Calculated properties

MS0 predicts that a (010) film of LaIrAl (about 8 Å thick (on the ordered crystal's own axes), with In for the outermost Al) has a density of states within about 0.2 eV of the Fermi level of 0.760 states/eV per atom.
HSE03 predicts that D019 Ni3Sn has a density of states within about 0.2 eV of the Fermi level of 0.368 states/eV per atom.
DFT-LDA predicts that the (10-10) surface of YPt2Al (space group P63/mmc) (11.2 Å film) (remark: doubtful) has a density of states within about 0.2 eV of the Fermi level of 0.526 states/eV per atom.
SOGGA gives the (100) surface of CaZn3Al (space group I4mm) (10.4 Å film) a density of states within about 0.2 eV of the Fermi level of 0.489 states/eV per atom.
r²SCAN gives tetragonal intermetallic Nb5Ru3(110) surface (space group P4/mmm) (6.7 Å film) a density of states within about 0.2 eV of the Fermi level of 0.938 states/eV per atom.
r²SCAN gives cubic intermetallic HfZrMoIr(110) surface (space group F-43m) (9.2 Å film) a density of states within about 0.2 eV of the Fermi level of 0.990 states/eV per atom.
r²SCAN gives tetragonal intermetallic V8Mo(101) surface (space group I4/mmm) (11.3 Å film) a density of states within about 0.2 eV of the Fermi level of 1.274 states/eV per atom.
TASK predicts that a (110) slab of intermetallic MgZrNi2 (about 9 Å thick) has a density of states within about 0.2 eV of the Fermi level of 0.595 states/eV per atom.
HSE predicts that trigonal intermetallic InSnBi(11-20) surface (space group P3m1) (3.4 Å film) (remark: doubtful) has a density of states within about 0.2 eV of the Fermi level of 0.419 states/eV per atom.
r²SCAN+SOC predicts that tetragonal intermetallic Ir2Rh (space group P4/mmm) has a density of states within about 0.2 eV of the Fermi level of 1.021 states/eV per atom.
GGA-PBEsol predicts that the (10-10) surface of hexagonal manganese germanide (Mn2Ge) (space group P6_3/mmc) (10.7 Å film) has a density of states within about 0.2 eV of the Fermi level of 0.942 states/eV per atom, a spin polarisation near the Fermi level of -6.02 % and a largest spin moment on one atom of 3.384 μB.
HSE predicts that a (001) slab of intermetallic FeCoNi (about 11 Å thick (on the ordered crystal's own axes), with Cu for the outermost Fe) has a density of states within about 0.2 eV of the Fermi level of 0.289 states/eV per atom, a spin polarisation near the Fermi level of -34.00 % and a largest spin moment on one atom of 3.183 μB.
HSE12s gives the (10-10) surface of La6In2Al (space group P-62m) (21.9 Å film) a density of states within about 0.2 eV of the Fermi level of 1.245 states/eV per atom.
GGA-PBEsol predicts that a (110) film of CaHg (about 10 Å thick, with Cd for the outermost Hg) has a density of states within about 0.2 eV of the Fermi level of 0.767 states/eV per atom.
vdW-DF3-opt1 predicts that tetragonal intermetallic CaRh2Al2 (space group P4/mbm) has a density of states within about 0.2 eV of the Fermi level of 0.308 states/eV per atom.
BEEF-vdW predicts that monoclinic intermetallic Fe2IrRh6(001) surface (space group C2/m) (12.9 Å film) has a density of states within about 0.2 eV of the Fermi level of 1.405 states/eV per atom, a spin polarisation near the Fermi level of 10.87 % and a largest spin moment on one atom of 2.957 μB.
GGA-PBEsol predicts that a (110) slab of intermetallic La3PdZn (about 10 Å thick (on the ordered crystal's own axes), with Y for the outermost La) has a density of states within about 0.2 eV of the Fermi level of 0.956 states/eV per atom.
HSE gives the (110) surface of Co5CuGa4 (space group P4/mmm) (4.0 Å film) a density of states within about 0.2 eV of the Fermi level of 0.149 states/eV per atom, a spin polarisation near the Fermi level of 54.35 % and a largest spin moment on one atom of 1.979 μB.
vdW-DF3-opt1 gives tetragonal intermetallic SrMgZnGa2 (space group I-4m2) a density of states within about 0.2 eV of the Fermi level of 0.406 states/eV per atom.
GGA-PBEsol predicts that the (11-20) surface of MnFe4Co (space group P3m1) (6.1 Å film) (remark: doubtful) has a density of states within about 0.2 eV of the Fermi level of 1.223 states/eV per atom, a spin polarisation near the Fermi level of 1.51 % and a largest spin moment on one atom of 2.828 μB.
HSE gives tetragonal intermetallic LaNiCuAl2(100) surface (space group P4/nmm) (8.4 Å film) a density of states within about 0.2 eV of the Fermi level of 0.505 states/eV per atom.
r²SCAN gives tetragonal intermetallic IrIn2(100) surface (space group I4/mcm) (12.8 Å film) a density of states within about 0.2 eV of the Fermi level of 0.351 states/eV per atom.
r²SCAN gives a (110) film of Ta3Pt4 (about 7 Å thick, with Nb for the outermost Ta) a density of states within about 0.2 eV of the Fermi level of 0.590 states/eV per atom.
HISS gives trigonal intermetallic NiAuIn2 (space group P-3m1) a density of states within about 0.2 eV of the Fermi level of 0.310 states/eV per atom and a mean Fermi velocity of 11.88 10⁵ m/s.
vdW-DF-C09 predicts that a (110) slab of ruthenium boride (RuB2) (about 7 Å thick, with C for the outermost B) has a density of states within about 0.2 eV of the Fermi level of 0.359 states/eV per atom.
SOGGA predicts that Pd5CuIn4 (space group P4/mmm) has a density of states within about 0.2 eV of the Fermi level of 0.381 states/eV per atom.
GGA-PBEsol predicts that tetragonal intermetallic TiNbPdZn(110) surface (space group P4mm) (5.9 Å film) has a density of states within about 0.2 eV of the Fermi level of 0.969 states/eV per atom.
DFT-LDA gives the (11-20) surface of hexagonal copper selenide (CuSe2) (space group P6_3/mmc) (9.5 Å film) a density of states within about 0.2 eV of the Fermi level of 0.583 states/eV per atom.
r²SCAN+SOC predicts that RhPd8 (space group I4/mmm) has a density of states within about 0.2 eV of the Fermi level of 2.023 states/eV per atom.
r²SCAN-L predicts that orthorhombic intermetallic MgZrRh(001) surface (space group Pnma) (16.3 Å film) has a density of states within about 0.2 eV of the Fermi level of 0.707 states/eV per atom.
GGA-PBEsol gives CrFeCo2 (space group I-4m2) (remark: doubtful) a density of states within about 0.2 eV of the Fermi level of 1.120 states/eV per atom, a mean Fermi velocity of 2.561 10⁵ m/s, a spin polarisation near the Fermi level of -24.73 %, a shear modulus (Hill average) of 137.2 GPa, a Young's modulus (Hill average) of 336.9 GPa and an elastic constant C11 of 333.3 GPa.
WC gives orthorhombic intermetallic MoCo2(001) surface (space group Cmcm) (10.2 Å film) a density of states within about 0.2 eV of the Fermi level of 1.209 states/eV per atom, a spin polarisation near the Fermi level of -20.95 % and a largest spin moment on one atom of 0.956 μB.